DFT results

PBEsol on rescaled r²SCAN geometries run on HfAl3 (I4/mmm), unsupported (112) film with a thickness of 1.17 nm, made, D0₂₂ structure, 5 atomic layers (remark: not checked against measurements) finished: energy per atom relative to the bulk crystal at 0 K = 0.307 eV atom⁻¹, effective surface energy γ_eff at 0 K (excess energy per nominal area) = 1.70 J m⁻²
HISS run on baddeleyite-type hafnium dioxide, Hf-site Ta paired with Hf-site Ba (Ta_Hf–Ba_Hf), total magnetization (μB): 1 for q = 0, 0 for q = -1, metastable minimum for q = -1 (remark: one charge is never the lowest (negative U)) finished: ΔQ (0/-1) = 4.85 amu^½ Å, maximum displacement of any atom between the q = 0 and q = -1 geometries = 0.32 Å
DD-PBE0 on HSE06 geometries run on periclase (magnesia), Mg-site Ti paired with Mg-site Na (Ti_Mg–Na_Mg), charge 0, spin 1/2, about Cs symmetry, nucleus: Ti with 6 O at 1.98 to 2.12 Å, part of the defect and with the most spin finished: site spin magnetisation (Voronoi-cell integration) = 0.895 electrons
PBEsol ΔSCF on r²SCAN+rVV10 geometries run on clean Ru(0001), F atom (bonded to C; F-C 1.35 Å; one of 3 alike) of intact adsorbed hexafluoroacetylacetone (enol), 0.99 nm⁻² coverage (remark: not checked against measurements) finished: core-level F 1s binding-energy shift (relative to F bonded to C in gaseous Hhfac, F-C 1.35 Å, after adding the adsorbate-free surface's work function) = -2.13 eV
optB88-vdW on rev-vdW-DF2 geometries run on clean NiAl(110) surface, ordered monolayer of the carboxylic acid C12H25NO2 (R-COOH → RCOO* + ½ H2, R = 11-aminoundecyl), molecules packed at 3.46 per nm², 2 to a cell (remark: not checked against measurements) finished: reaction energy per molecule relative to the uncoated surface and gas-phase molecules (negative = favorable) = -2.91 eV
r²SCAN+rVV10 on r²SCAN geometries run on Mo atom inserted into amorphous Y2O3, defect charge 0, energetically preferred site of each cell, arithmetic mean over cells (remark: not checked against measurements; a learned potential made the glass; charge or spin leaves the guest in some cells; the glass settled further in some cells) finished: E_sol (ref. bulk Mo) = 3.34 eV, formation energy with μ_Mo set to the energy of an isolated Mo atom = -2.64 eV
LDA on r²SCAN+rVV10 geometries run on short-circuited W(110)/Hf0.5Zr0.5O2(001)/W(110) capacitor with a polar Pca2_1 film, film thickness 8 cation layers, ordered cations, bcc W constrained to the film's in-plane lattice, abrupt junctions, one domain, P vs. cubic fluorite, top interface fully Y-substituted in its last cation plane and deficient by 1/2 O per cation of that plane, P towards the substituted interface (remark: not checked against measurements) finished: through-thickness electric field in the film (positive along P, negative against it) = -1.8 MV/cm
ωB97M-V//ωB97X-D3(BJ) run on gas-phase dissociative electron attachment e⁻ + MnCp(CO)2(CNMe) → MnCp(CO)2⁻ + CNMe, CNMe: methyl isocyanide (remark: not checked against measurements; the double hybrid and the other functionals disagree) finished: thermochemical threshold at 0 K = 0.61 eV
LAK on r²SCAN geometries run on amorphous In-Ga oxide (In:Ga = 3:1), O atom (bonded to 3 In and 1 Ga; 3.54 Å from the defect) at interstitial H (charge +1; as a hydroxyl; nearest metals In at 2.6 Å, In at 2.6 Å, In at 2.6 Å, In at 2.8 Å and In at 3.2 Å) (remark: such values missed their lab check; a learned potential made the glass; includes a lasting rearrangement of the glass) finished: ¹⁷O quadrupole coupling constant (C_Q) = 2.93 MHz
r²SCAN+rVV10 run on SrTiO3 with an amorphous structure, reaction Ti-O + H2 → Ti-H + H-O of one molecule with one Ti-O bond, at one 1.84 Å bond picked for a low product, with the attacked Ti bonded to 5 O, and the leaving O to 1 Ti and 4 Sr at angles of 89°, 95°, 105° and 159° to the bond, with the molecule beside it, before it reacts (remark: a learned potential made the glass; other bonds change too) finished: Bader atomic charge Q of the attacked titanium centre = 2.22 e, QTAIM charge of the leaving O atom = -1.32 e, QTAIM charge of the molecule's attacking H atom = -0.06 e, Bader charge on the transferred H atom = 0.02 e
RPBE//r²SCAN+rVV10 run on N-covered Ag(111) at a coverage of 3.5 N atoms/nm², starting from the clean surface, 0.86 nm² slab cell (remark: a rebuilt layer, which a real surface needn't reach; r2SCAN+rVV10 missed its lab check on level shifts) finished: WF = 4.66 eV, work function change upon surface modification = 0.40 eV
RPBE//r²SCAN+rVV10 run on pristine AlAs(001) c(4×4)β, reaction AsH2C(CH3)3(g) → AsHC(CH3)3* + H* (dissociative adsorption) at the two atoms of one dimer (bare As and bare As), dimer at the centre of its block, simulation cell of 1.28 nm² (remark: r2SCAN+rVV10 missed its lab check on barriers; other bonds change too) finished: reverse barrier height Eb,rev = 0.44 eV
r²SCAN run on alpha-gallia (R-3c), Ga-site Cd (Cd_Ga) (remark: this charge state isn't settled) finished: Bader charge on Cd for defect charge state q = +1 = 1.47 e, Bader charge on Cd for defect charge state q = -1 = 1.31 e
PBEsol on rescaled r²SCAN geometries run on vanadium disilicide (P6222), free-standing wire, 0.82 nm across and running along [0001],, wire stoichiometry V9Si18, 27 atoms in the 1D unit cell (remark: another spin state competes) finished: g(EF), electronic density of states per atom at the Fermi level = 0.640 states/(eV atom)
GGA-PBEsol run on (2×1)-reconstructed Si(100) surface with each dimer capped by one NH2 and one H and all NH2 on the same side of the row, band of the wag of NH2 bonded to Si (4 modes per cell), 1.2 nm² per periodic cell (remark: not checked against measurements) finished: IR band intensity per simulation cell (electric field along the surface normal) = 190 km/mol
HISS + transition-state theory with a kT/h prefactor run on intact Si-O bond near the Al2O3/4H-SiC interface on the (0001) face, 0.0 Å into the amorphous Al2O3 from interface 1, the Si face, (0001), of 4H-SiC against Al2O3, total charge 0, reaction: Si-O + H2 → Si-H + H-O (remark: one path at one site in one model; not checked against measurements) finished: log₁₀ of the forward reaction rate (s⁻¹) including zero-point energy at 125 °C = -18.5, log₁₀ of the forward reaction rate (s⁻¹) including zero-point energy at 400 °C = -5.4, decadic logarithm of the ZPVE-corrected rate constant of the reverse reaction in s⁻¹ at 125 °C = -2.8, decadic logarithm of the ZPVE-corrected rate constant of the reverse reaction in s⁻¹ at 400 °C = 3.9
HSE run on nitrogen dangling bond with three Ga neighbours plus an added F atom, near the interface of Si3N4 grown on the polar faces of GaN, d = 1.1 Å into GaN, interface 2: N-polar GaN(000-1)/Si3N4 (remark: one site in one model; the passivant doesn't stay bonded at the defect; the defect moves or rebonds away from this site) finished: total spin moment in charge state -1 = 1 Bohr magnetons, closest-neighbor bond length of the F atom, to Si, charge state -1 = 1.734 Å, atomic charge of F in the intrinsic atomic orbital basis, charge state -1 = -0.52 e, maximum Hirshfeld spin moment on a single atom (N), charge state -1 = 0.75 Bohr magnetons
r²SCAN run on AuAl2 (Fm-3m), S trapped at a vacancy of Al, S next to 4 Au and 6 Al (remark: rough, from a coarse k-mesh) finished: relaxation volume = 0.7 Å^3
r²SCAN on r²SCAN+rVV10 geometries run on anatase TiO2(001) hydroxylated to 4.7 terminal OH groups/nm², C atom (bonded to 3 H and O; one of 4 alike) of intact adsorbed Hf(OMe)4, 0.78 nm⁻² coverage (remark: the real surface's full reconstruction is left out) finished: ground-state partial charge on C from Bader analysis = 0.41 e, Bader charge of C with the core hole (hole charge included) = -0.60 e, extra electrons in the adsorbate's Bader volumes with the core hole relative to the ground state (overestimate of charge transfer) = 0.20, peak-to-peak variation of the initial-state carbon 1s shift among like atoms = 0.19 eV
r²SCAN run on iridium monosilicide (Pnma), decohesion between adjacent (010) planes, MnP-type, b < a < c, cleaved between atomic layers 1.63 Å apart, both faces terminated by Ir and Si (remark: r2SCAN probably overstates the clean faces' magnetism) finished: rigid-body separation energy E_sep at a crack opening of 1.05 Å = 2.458 J m⁻², rigid-body separation energy E_sep at a crack opening of 1.4 Å = 3.266 J m⁻², rigid-body separation energy E_sep at a crack opening of 1.9 Å = 4.003 J m⁻², rigid-body separation energy E_sep at a crack opening of 2.6 Å = 4.491 J m⁻², rigid-body separation energy E_sep at a crack opening of 3.6 Å = 4.633 J m⁻², energy per unit area to pull the two halves far apart without relaxation = 4.674 J m⁻²
B3LYP-D4/C-PCM run on second transition state in the aqueous cleavage of the Si-O bond of Si(OH)3-OAl(OH)2(H2O) (a cluster model of a silicate of Al) by water, 3 further explicit waters, in pure water, associative path; at this point: H transfer finished: silicon–oxygen separation along the bond to the leaving group = 1.733 Å, imaginary frequency (absolute value) = 540 cm-1
TASK run on interstitial O near the interface of SiO2 with the ±c faces of 4H-SiC, 2.2 Å into the 4H-SiC from interface 2, the C face, (000-1), of 4H-SiC against SiO2, bonded to 3 Si at charge +2, bonded to 1 C + 2 Si at charge -2 (remark: one site in one model; involves a charge that breaks a bond of the interface's own; the same calculation in HSE06 missed its lab check) finished: effective Hubbard correlation energy U of the defect at charge -1 = 0.19 eV
PBE0-D3(BJ)/SMD//B3LYP-D4 run on Si-Ge bond breaking by OH⁻(aq) in SiGe modeled as a Si(OH)F2-GeH3 cluster, explicit solvation by 3 further H2O, 1 mol dm⁻³ etchant, by an associative mechanism (remark: this method missed its lab check) finished: G(reactant complex) − G(separated reactants) at 25 °C = -31.1 kJ/mol, ΔG_TS1 vs. isolated reactants (Si–O bond making plus 2 H transfers, T = 25 °C) = 16.5 kJ/mol, ΔG(INT1, adduct) at 25 °C relative to separated reactants = -45.5 kJ/mol, ΔG(isolated reactants → transition state 2) for cleavage of the Si–Ge bond at 25 °C = -15.8 kJ/mol, second-intermediate free energy referenced to the free reactants (bond broken, entering group bonded to the centre, 25 °C) = -47.0 kJ/mol, relative Gibbs energy of the third transition state (hydrogen transfer, 25 °C, separated reactants = 0) = -44.2 kJ/mol
ωB97X-D3(BJ) run on gaseous LaEt3⁻, doublet, anion of: triethyllanthanum finished: energy of zero-point vibrations = 5.085 eV